Computed values

Calculations on Hf2VB6 (space group #191) with DFT-r2SCAN yield a Hf 5d electron count per atom (filled states) of 3.0, an E_F-referenced center of mass of the occupied Hf 5d partial DOS of -4.49 eV, a V 3d electron count per atom (filled states) of 3.8, an E_F-referenced center of mass of the occupied V 3d partial DOS of -2.66 eV, a B 2p electron count per atom (filled states) of 2.5 and an E_F-referenced center of mass of the occupied B 2p partial DOS of -5.45 eV. With DFT-r2SCAN, we obtain for ScRu2Si (space group #63) a Sc 3d electron count per atom (filled states) of 1.8, an E_F-referenced center of mass of the occupied Sc 3d partial DOS of -2.24 eV, a Ru 4d electron count per atom (filled states) of 7.5, an E_F-referenced center of mass of the occupied Ru 4d partial DOS of -2.59 eV, a Si 3p electron count per atom (filled states) of 2.7 and an E_F-referenced center of mass of the occupied Si 3p partial DOS of -4.22 eV. With r2SCAN+rVV10, we obtain for MoSAt (space group #216) a Mo 4d electron count per atom (filled states) of 5.2, a VBM-referenced center of mass of the occupied Mo 4d partial DOS of -2.69 eV, a S 3p electron count per atom (filled states) of 4.3, a VBM-referenced center of mass of the occupied S 3p partial DOS of -3.99 eV, an At 6p electron count per atom (filled states) of 5.1 and a VBM-referenced center of mass of the occupied At 6p partial DOS of -3.17 eV. With DFT-r2SCAN, we obtain for Rb4K2In2O5 (space group #12) a Rb 4p electron count per atom (filled states) of 5.9, a VBM-referenced center of mass of the occupied Rb 4p partial DOS of -11.17 eV, a K 3p electron count per atom (filled states) of 5.9, a VBM-referenced center of mass of the occupied K 3p partial DOS of -13.81 eV, an In 5s electron count per atom (filled states) of 0.8 and a VBM-referenced center of mass of the occupied In 5s partial DOS of -4.46 eV. Calculations on TlCuTcF6 (space group #149) with DFT-r2SCAN yield a Tl 6s electron count per atom (filled states) of 1.9, a VBM-referenced center of mass of the occupied Tl 6s partial DOS of -4.62 eV, a Tl 6p electron count per atom (filled states) of 0.3, a VBM-referenced center of mass of the occupied Tl 6p partial DOS of -6.64 eV, a Cu 3d electron count per atom (filled states) of 9.8 and a VBM-referenced center of mass of the occupied Cu 3d partial DOS of -0.48 eV. Calculations on SrAcON (space group #123) with DFT-r2SCAN yield a N 2p electron count per atom (filled states) of 4.1 and a VBM-referenced center of mass of the occupied N 2p partial DOS of -1.59 eV. Calculations on CsNpO4 (space group #123) with DFT-r2SCAN yield a Cs 5p electron count per atom (filled states) of 5.9, a VBM-referenced center of mass of the occupied Cs 5p partial DOS of -7.05 eV, a Np 6d electron count per atom (filled states) of 1.7, a VBM-referenced center of mass of the occupied Np 6d partial DOS of -3.63 eV, a Np 5f electron count per atom (filled states) of 3.5 and a VBM-referenced center of mass of the occupied Np 5f partial DOS of -2.39 eV. Calculations on ScCuAu4Zn2 (space group #166) with DFT-r2SCAN yield a Zn 3d electron count per atom (filled states) of 10 and an E_F-referenced center of mass of the occupied Zn 3d partial DOS of -7.78 eV.